Computed values

[r2SCAN] trigonal YTi2Al9 [P-3m1]: vL (polycrystal) = 7.433 km s⁻¹, aggregate shear-wave velocity VS = 4.461 km s⁻¹, Debye temperature from elastic constants = 576.0 K
[MACE-MPA-0 (machine-learned potential)] cubic Hf3MoCN3 [Pm-3m]: vL (polycrystal) = 6.205 km s⁻¹, aggregate shear-wave velocity VS = 3.398 km s⁻¹, Debye temperature from elastic constants = 499.6 K
[PBEsol] Ba2TiFeO6 [Fm-3m] (remark: doubtful): vL (polycrystal) = 7.077 km s⁻¹, aggregate shear-wave velocity VS = 4.145 km s⁻¹, Debye temperature from elastic constants = 600.1 K
[MACE-MPA-0 (machine-learned potential)] cubic Zr3SiC [Pm-3m]: vL (polycrystal) = 5.912 km s⁻¹, aggregate shear-wave velocity VS = 2.981 km s⁻¹, Debye temperature from elastic constants = 380.8 K
[PBEsol] orthorhombic CsRb2KH4 [Cmmm]: vL (polycrystal) = 2.943 km s⁻¹, aggregate shear-wave velocity VS = 1.790 km s⁻¹, Debye temperature from elastic constants = 198.6 K
[PBEsol] tetragonal Pd3PtAg2Ga2 [I4mm]: vL (polycrystal) = 4.440 km s⁻¹, aggregate shear-wave velocity VS = 2.124 km s⁻¹, Debye temperature from elastic constants = 289.0 K
[PBEsol] orthorhombic Ti2GeSi2 [Immm]: vL (polycrystal) = 7.191 km s⁻¹, aggregate shear-wave velocity VS = 4.291 km s⁻¹, Debye temperature from elastic constants = 572.2 K
[PET-OMAD-S+D3(BJ) (machine-learned potential)] cubic TiOsIrAl [F-43m]: vL (polycrystal) = 5.582 km s⁻¹, aggregate shear-wave velocity VS = 3.158 km s⁻¹, Debye temperature from elastic constants = 439.4 K